Calculated properties

Compound, Space group, Method, Result
rhombohedral BiGeMg2, "R3m, No. 160", r2SCAN+rVV10, bandgap calculated with spin–orbit coupling (SOC) 0.00 eV
monoclinic La5Ni2Pd5, "C2/m, No. 12", r2SCAN, V/N 23.0 Å³/atom
NaGdPd2F8, I422, r2SCAN, net magnetization 0.58 μB/atom
monoclinic C15H14AuCl2NS2, "C2/c, No. 15", r2SCAN+rVV10, shortest H–C distance 1.08 Å; shortest N–C distance 1.31 Å; C–C nearest-neighbor distance 1.39 Å; shortest C–S distance 1.73 Å; shortest Au–S distance 2.32 Å; shortest Au–Cl distance 2.33 Å